DFT results

trigonal Mo2WTe4Se2 [P3m1] was studied in r2SCAN+rVV10, where its calculated band-gap energy equals 0.2 eV.

Within r2SCAN meta-GGA, tetragonal GaZn4Ag3Ba2 [P-4m2] is found to have a R(450 nm) of 66 %, a R(550 nm) of 71 %, a R(633 nm) of 71 % and a R(650 nm) of 72 %.

Within r2SCAN+rVV10, tetragonal In2AgTe4 [I-4] is found to have a shortest Ag–Te distance of 2.75 Å and a shortest In–Te distance of 2.80 Å.

orthorhombic Hf3Sc13 [Amm2] was studied in r2SCAN meta-GGA, where its electron population outside the atomic regions per formula unit equals 0.51.

Within r2SCAN meta-GGA, tetragonal Ag3K4F10 [I4/mmm] is found to have a shortest Ag–F distance of 2.15 Å and a shortest K–F distance of 2.55 Å.

tetragonal Ga2Rh4MnCr [P4/mmm] was studied in r2SCAN meta-GGA, where its shortest Cr–Rh distance equals 2.59 Å, its shortest Rh–Ga distance equals 2.59 Å and its shortest Mn–Rh distance equals 2.62 Å.

hexagonal Bi2AlSc6 [P-62m] was studied in r2SCAN meta-GGA, where its number of electrons in occupied 3d states per Sc atom equals 1.9, its barycentre of the filled part of the Sc 3d band referenced to the Fermi energy equals -1.51 eV, its number of electrons in occupied 3p states per Al atom equals 2.9, its barycentre of the filled part of the Al 3p band referenced to the Fermi energy equals -1.84 eV, its number of electrons in occupied 6s states per Bi atom equals 1.6 and its barycentre of the filled part of the Bi 6s band referenced to the Fermi energy equals -11.71 eV.

monoclinic Sn2GaBa [P2_1/m] was studied in r2SCAN meta-GGA, where its elastic stiffness C44 equals 30.8 GPa, its elastic stiffness C55 equals 17.1 GPa, its elastic stiffness C66 equals 16.8 GPa, its elastic stiffness C15 equals 1.8 GPa, its elastic stiffness C25 equals -1.4 GPa and its elastic stiffness C35 equals 2.3 GPa.

tetragonal VBa2S4 [I4/mmm] was studied in r2SCAN meta-GGA, where its mean atomic volume equals 25 A^3/atom.

Within r2SCAN meta-GGA, monoclinic Ga7Cu4La3 [C2/m] is found to have a NN Cu–Cu separation of 2.49 Å, a shortest Cu–Ga distance of 2.50 Å, a NN Ga–Ga separation of 2.63 Å and a shortest La–Ga distance of 3.10 Å.

Within r2SCAN + spin-orbit coupling, orthorhombic CuLaSrTeSe2 [Cmcm] is found to have a r²SCAN bandgap including SOC of 1.26 eV.

Within r2SCAN+rVV10, AgP15 [P-1] is found to have a valence band DOS mass of 1.9 m_e, an effective valence band density of states (300 K) of 6.5e+19 cm⁻³ and a ΔE(VB1–VB2) of 0.21 eV.

TaNbCr4 [F-43m] was studied in r2SCAN meta-GGA, where its elastic stiffness C11 equals 330 GPa, its elastic stiffness C12 equals 212 GPa and its elastic stiffness C44 equals 86.5 GPa.

orthorhombic TaSc2BiO8 [Cmmm] was studied in r2SCAN meta-GGA, where its elastic stiffness C11 equals 440 GPa, its elastic stiffness C12 equals 18.8 GPa, its elastic stiffness C13 equals 137 GPa, its elastic stiffness C22 equals 320 GPa, its elastic stiffness C23 equals 126 GPa and its elastic stiffness C33 equals 385 GPa.

Within r2SCAN meta-GGA, orthorhombic Cu14MgSi [Amm2] is found to have a NN Cu–Cu separation of 2.50 Å, a shortest Cu–Si distance of 2.50 Å and a shortest Mg–Cu distance of 2.54 Å.

monoclinic Ga2Zn5Ag5 [C2/m] was studied in r2SCAN meta-GGA, where its L* value equals 91, its CIELAB a* equals 0.00, its yellowness (b*) equals 2 and its chroma C* equals 2.